Cs2Ga2TeS3 in Cm, no. 8 by r²SCAN+rVV10 => mean Cs Bader volume 39.9 Å^3, mean Ga Bader volume 13.5 Å^3, mean Te Bader volume 49.4 Å^3, mean S Bader volume 35.5 Å^3
Pb2Te3 in C2/c, no. 15 by r²SCAN+rVV10 => mean Pb Bader volume 27.8 Å^3, mean Te Bader volume 38.2 Å^3
Pb(NH3)2F2 in C2/m, no. 12 by r²SCAN+rVV10 => mean Pb Bader volume 23.2 Å^3, mean N Bader volume 18.8 Å^3, mean H Bader volume 3.7 Å^3, mean F Bader volume 17.5 Å^3
La2MnNi9 in Cmmm, no. 65 by r2SCAN => mean La Bader volume 19.4 Å^3, mean Mn Bader volume 12.9 Å^3, mean Ni Bader volume 13.4 Å^3